{"formula": "In5AlAs3Sb3", "sg": "Pm", "case": "neutral In vacancy (site 2 of 5), 24-atom cell, from the pure elements", "xc": "optB86b-vdW", "remark": "doubtful: it includes the strain energy of another functional's geometry", "formation enthalpy [eV]": 2.14}
{"formula": "SrPt3", "sg": "R-3m", "case": "neutral Pt vacancy (site 3 of 3), 36-atom cell, Pt-rich", "xc": "PET-OMAD-S (machine-learned potential)", "formation enthalpy [eV]": 1.90}